Computed values

r2SCAN+rVV10 gives Rh3 cluster adsorbed on clean NiAl(110) (adsorption only, no surface reaction) (remark: this method missed its lab check) an energy of the heaped or upright form less the flat-lying form of 2.37 eV.
rev-vdW-DF2 gives the reaction Ru(Cp)* + O* → Ru* + cyclo[CH(O)CHCHCHCH]* on Ru(10-15) (remark: this method missed its lab check; the saddle is only one stage's, and another may be higher; the barrier may be far too high, as the path may not begin at the reactant's lowest pose; DFT didn't follow the whole path) an activation barrier from the separately adsorbed reactants of 2.37 eV.
transition-state theory on ωB97M-V//r2SCAN+rVV10 predicts that RuO4 adsorbed on a full inhibitor layer of CF3COOH (bound by CF3COOH + OH* → C2O2F3* + H2O; 3.4 per nm²), less one molecule per cell, on amorphous SiO<sub>2</sub> film surface with an areal OH density of 4.1/nm² (lateral cell area 1.45 nm², under 10 Pa of gas) (remark: not checked against measurements; one patch of a glass that a learned potential made; the slab has a lower form; with estimated vibrations) has a log10 of the equilibrium fractional coverage by the intact molecule, ignoring reactions (250 °C) of -7.6.
optB88-vdW//rev-vdW-DF2 predicts that the reaction 1/2 [RhCl(PF3)2]2(g) + 1/2 SiH4(g) → Rh(s) + 2 PF3(g) + 1/2 SiCl2(g) + H2(g) (remark: this method missed its lab check, putting depositions too far uphill) has an electronic reaction energy of 1.00 eV, a reaction free energy with each gas at 1 bar (200 °C) of -1.01 eV, a reaction free energy with each gas at 1 bar (300 °C) of -1.39 eV and a reaction free energy with each gas at 1 bar (400 °C) of -1.76 eV.
r2SCAN molecular dynamics gives the recoil ejection of Pd from the surface of clean (110) surface of palladium (outermost palladium atom, bonded to 7 Pd neighbors in the surface, launched outward along the normal with 5.061 eV, 0.86 nm² surface cell at 0 K, one trajectory) a greatest force pulling the Pd back of 1.84 eV/Å, a rise of the Pd at the greatest force of 0.87 Å, an angle of its flight from the normal (as the Pd comes clear) of 0 degrees, a kinetic energy of its lateral motion (as the Pd comes clear) of 0.00 eV, a kinetic energy of the slab (as the Pd comes clear) of 0.18 eV and a largest displacement in the slab (as the Pd comes clear) of 0.17 Å.
PBE0-D3(BJ)//ωB97X-D3(BJ) gives the B(SiH<sub>3</sub>)<sub>2</sub>⁻ + SiH<sub>3</sub> channel of dissociative attachment to B(SiH<sub>3</sub>)<sub>3</sub> in the gas phase (remark: not checked against measurements) a thermochemical threshold energy at 0 K of 1.69 eV.
r2SCAN+rVV10 predicts that one Ru atom on free-standing graphene with a trivacancy (at the transition state for passing through) has a distance from the sheet's mid-plane of 0.00 Å, a Bader charge of Ru of 0.89 e, a Hirshfeld moment of Ru of 1.05 μB, a net spin moment of 0 μB, a shortest Ru-C distance of 2.01 Å and a deformation energy of the sheet of 2.41 eV.
r2SCAN+rVV10 predicts that a gain peak (mostly the N-H stretch of hydrogen-bonded NH bonded to three Al) in the infrared difference spectrum (after less before, reacting groups only, field normal to the surface, 20 cm-1 line width) of the step N-H* + HfCl4 → N-HfCl3* + HCl on AlN(10-10) passivated with one NH<sub>2</sub> group on every outermost Al and one H atom on every outermost N (A<sub>cell</sub> = 0.9 nm²) (remark: not checked against measurements; noisy force constants; the product may have lower forms) has an infrared intensity gained (per cell, as that of one line of the same height) of 32 km/mol.
rev-vdW-DF2//r2SCAN+rVV10 predicts that BMe3 adsorbed on amorphous HfO2 with 6.7 OH per nm² (molecularly adsorbed at 0.84 per nm²) (remark: not checked against measurements; one small patch, and a learned potential made the glass) has an adsorption energy (negative if bound) of -0.67 eV.
optB88-vdW//rev-vdW-DF2 predicts that the reaction SiClI3* → SiClI2* + I* on Si-terminated CoSi2(111) (remark: not checked against measurements) has a reaction energy (each species adsorbed separately) of -1.22 eV.
optB88-vdW//r2SCAN+rVV10 predicts that the reaction HfCp(NMe2)3 → Hf(C5H5)(NMe2)2* + NMe2* (HfCp(NMe2)3 = (cyclopentadienyl)tris(dimethylamido)hafnium) at a full inhibitor layer of acetic acid (bound by AcOH → C2H3O2* + ½ H2; 7.4 per nm²), less one molecule per cell, on clean tungsten (110) surface (slab cell with a surface area of 1.48 nm²) (remark: not checked against measurements; from a constrained structure, not a true saddle; the inhibitors move aside, over an unknown barrier) has a transition-state energy (relative to the separated reactants) of 4.65 eV, an activation barrier (from the adsorbed state) of 5.31 eV and a shift of the transition-state energy by the inhibitor (inhibited less uninhibited surface, each at its best site) of 6.88 eV.
LAK on r2SCAN geometries predicts that an O atom (bonded to 4 Zn; 2.75 Å from the defect) at interstitial H (charge +1; as a hydroxyl; nearest metals Zn at 2.5 Å, Zn at 2.6 Å, In at 2.6 Å, In at 2.6 Å and In at 2.8 Å) in amorphous In-Ga-Zn oxide (In:Ga:Zn = 5:1:6) (remark: such values missed their lab check; a learned potential made the glass) has a quadrupole coupling C_Q of ¹⁷O of -2.63 MHz.
r2SCAN+rVV10//rev-vdW-DF2 predicts that the reaction SiClF3* → SiF3* + Cl* on Si-terminated tetragonal WSi2(112) (remark: the same calculation in rev-vdW-DF2 missed its lab check) has an activation barrier from the adsorbed reactant of 0.59 eV and an energy of the transition state relative to the gas-phase reactant of 0.28 eV.
a collision-limit estimate on ωB97M-V//PBE0-D3(BJ) with Lindemann falloff predicts that the gas-phase reaction Rh(CH2CHCH2)(CO)2 → Rh(CO)2 + CH2CHCH2 (remark: not checked against measurements) has a log10 of an upper bound on the rate constant in s⁻¹ (300 °C, in 100 Pa of N2) of -9.2.
GGA-PBEsol gives polar orthorhombic (Pca21) ZrO<sub>2</sub> with Cr on 6.25% of the cation sites and compensating vacancies on 1.56% of the O sites (zero stress, one Zr<sub>30</sub>Cr<sub>2</sub>O<sub>63</sub> SQS supercell, best unconstrained minimum-energy path found for switching 32 f.u.) (remark: not checked against measurements; the saddle is unconfirmed) a switching barrier of 26.6 meV per formula unit.
r2SCAN+rVV10 gives the Ruddlesden–Popper (RP) compound Ca<sub>3</sub>Ti<sub>2</sub>O<sub>7</sub> (stress-free, space group Cmc21) (remark: not checked against measurements) a share of O in the valence band edge of 0.96 and a share of Ti in the conduction band edge of 0.94.
HSE06-D3(BJ)//r2SCAN+rVV10 predicts that the reaction SiH4(g) + H* → SiH3* + H2(g) (exchange with a surface group; the molecule's Si atom gives one of its own H atoms to the leaving group, and takes the surface's) at a surface C atom on H-covered 4H-SiC(000-1) (0.98 nm² cell) (remark: not checked against measurements; a higher saddle may lie on the way; an unconfirmed saddle) has an activation barrier (from the adsorbed state) of 2.90 eV, a transition-state energy (relative to the separated reactants) of 2.65 eV, a reverse barrier (from the adsorbed products) of 3.03 eV and an overall barrier (largest rise from any state to a later one, desorption included) of 2.90 eV.
r²SCAN gives the fcc Ir(111) / 1 atomic plane of rock-salt TiN(001) / fcc Ir(111) junction (lowest layer named first, shared in-plane supercell holding 16:11:16 surface cells, peak strain 2.4%, angle between close-packed rows across the lower interface 4°, across the upper 4°, metal on both sides oriented alike) (remark: an idealized interface) an interlayer spacing (between the lower Ir and the TiN) of 2.41 Å, a shortest Ir-N distance (between the lower Ir and the TiN) of 2.08 Å and a shortest Ir-Ti distance (between the lower Ir and the TiN) of 2.56 Å.
r²SCAN predicts that SnO<sub>2</sub> (P42/mnm) doped on the Sn site at an atomic ratio Nb/(Nb+Sn) of 6.25% (1.7×10²¹ cm⁻³) (periodic charge-neutral doping, pristine r2SCAN lattice constants, SOC not included) (remark: not checked against measurements; dopant states pin the Fermi level, so the carrier count is an estimate) has a mean energy of the lowest majority-spin Nb d level in the conduction band (above the valence band edge) of 2.60 eV, a bottom of the lowest majority-spin Nb d level in the conduction band (above the valence band edge) of 2.41 eV, a top of the lowest majority-spin Nb d level in the conduction band (above the valence band edge) of 2.66 eV, a filling of the lowest majority-spin Nb d level in the conduction band of 77 % and a share on Nb of the lowest majority-spin Nb d level in the conduction band of 74 %.
RPBE predicts that an isolated Ru adatom on Cu(111) whose top layer contains Zn at a fraction of 1/4 (remark: not checked against measurements; the added element's arrangement is assumed) has a hopping diffusion barrier in the easiest direction of 0.166 eV.
optB88-vdW//rev-vdW-DF2 gives SiI<sub>3</sub>CH<sub>3</sub> on Si-terminated h-MoSi<sub>2</sub>(10-11) (remark: the same calculation in rev-vdW-DF2 missed its lab check) an adsorption energy (negative if bound) of -0.83 eV and a formation energy (against CH4(g), SiH4(g), HI(g) and H2(g)) of -2.84 eV.
LDA + Kubo-Greenwood on PBEsol geometries predicts that randomly placed C vacancies in TaC (space group Fm-3m) (2.9 per 100 lattice sites, or 6% of the C sites, atoms at rest, averaged over directions) (remark: not checked against measurements) has a residual resistivity of 42.7 μΩ cm and a residual resistivity per defect concentration of 15 μΩ cm per % of sites.
rev-vdW-DF2 predicts that CH<sub>3</sub>OH on Mo(110) at an initial Cp coverage of 2.3 nm⁻² (lateral cell area: 1.75 nm²) (remark: this method missed its lab check on clean surfaces) has an adsorption energy (negative if bound) of -0.74 eV.
PBE0-D3(BJ)//ωB97X-D3(BJ) gives gaseous IrH(NH2)Cl3 (remark: a ground state's spin is unsure; strong spin-orbit coupling is left out) an energy of the triplet relative to the singlet of -14.3 kJ/mol.
LAK predicts that rocksalt LaS (r2SCAN lattice parameters and atomic positions) (remark: without dispersion, so weakly bound layers or chains may lie too far apart) has a product ρλ of resistivity and mean free path (constant mean free path) of 11.4 ×10⁻¹⁶ Ω m².
r2SCAN+rVV10 predicts that the reaction Ta-O + H2 → Ta-H + H-O of one molecule with one Ta-O bond in amorphous Ta2O5 (at one 1.98 Å bond picked for a low transition state and for a low product, with the attacked Ta bonded to 5 O, and the leaving O to 2 Ta at an angle of 105° to the bond, in the product) (remark: a learned potential made the glass; other bonds change too; reducing the cations instead may be far more favourable; the attacked bond doesn't fully break) has a Bader charge of the attacked Ta of 2.87 e, a Bader charge of the leaving O of -1.31 e, a Bader charge of the molecule's attacking H of -0.51 e and a Bader charge of the transferred H of 0.68 e.
HSE06 ΔSCF on r2SCAN+rVV10 geometries gives an In atom (bonded to 3 I) of gaseous indium triiodide (InI3) (molecule in vacuo) (remark: its lab check passed, but lacked some of these elements; its calibration, in a metal, may not carry over) a core-level In 3d5/2 binding energy (from the vacuum level, calibrated to one measured line) of 452.47 eV.
LAK on r2SCAN geometries gives an O atom (bonded to 1 In and 3 Zn at 1.97 to 2.12 Å) in amorphous InGaZnO<sub>4</sub> generated with a cooling rate of 270 K/ps (defect-free quenched configuration #7) (remark: such values missed their lab check; a learned potential made the glass) a quadrupole coupling C_Q of ¹⁷O of 1.68 MHz.
HSE06 on r2SCAN geometries predicts that an In atom (bonded to 6 O; 3.86 Å from the defect) at an O vacancy holding two H (charge 0; as two H on metals; the missing O was bonded to 3 In; nearest metals In at 1.9 Å, In at 2.1 Å, In at 2.1 Å, In at 3.7 Å and In at 3.7 Å) in amorphous InGaO_x (In/Ga = 3/1) (remark: such values missed their lab check, which had only other elements; a learned potential made the glass) has a quadrupole coupling C_Q of ¹¹⁵In of -169 MHz.
rev-vdW-DF2 predicts that Al(CH<sub>3</sub>CH(CH<sub>3</sub>)O)(C<sub>2</sub>H<sub>5</sub>) adsorbed on Al-terminated Al<sub>3</sub>Ti(110) has a C-O bond length within the adsorbate of 1.46 Å.
LAK on r2SCAN geometries gives a Ga atom (neighbours O at 1.83, 1.85, 1.86 and 1.92 Å; nearest metal Zn at 2.79 Å; 2.92 Å from the defect) at interstitial H (charge +1; as a hydroxyl; nearest metals In at 2.5 Å, In at 2.7 Å, In at 2.7 Å, In at 2.9 Å and Ga at 2.9 Å) in amorphous mixed oxide of indium, gallium and zinc in the atomic proportions 3:2:1 (remark: such values missed their lab check; a learned potential made the glass; the sign means little, as η is near 1) a quadrupole coupling C_Q of ⁷¹Ga of -16.0 MHz and a field-gradient asymmetry η of 0.96.
r²SCAN predicts that a regular Ga-O bond near the interface of Al2O3 on GaN(0001) (0.1 Å into the amorphous Al2O3 from interface 1, the Ga face, (0001), of GaN against Al2O3, total charge 0, reaction: Ga-O + H2 → Ga-H + H-O) (remark: one path at one site in one model; not checked against measurements) has an energy of the initial state relative to the neutral site alone and H2 in the gas of 0.86 eV, an energy of the transition state relative to the neutral site alone and H2 in the gas of 1.73 eV and an energy of the final state relative to the neutral site alone and H2 in the gas of 1.49 eV.